Calculated properties

| crystal | space group | case | method | remark | result |
|---|---|---|---|---|---|
| LaNiBH | P4/nmm | - | r²SCAN | - | ρ_calc 6.34 g cm⁻³; E_coh 4.77 eV atom⁻¹; electronic density of states at the Fermi level N(EF) 0.641 per eV per atom |
| Sr8K2Te9 | P4/nmm | (001) face | HSE06, as a correction to r2SCAN+rVV10 | from the mean of two faces 1.8 eV apart | ionization energy of the lowest-energy surface (HSE06) 3.92 eV; HSE06 electron affinity 1.58 eV |
| Ti6SrBa3HO13 | Cmmm | - | r²SCAN | - | average volume per atom 12.5 A^3/atom |
| Li2ZnNi3O8 | P213 | - | r²SCAN | - | incompressibility 152 GPa |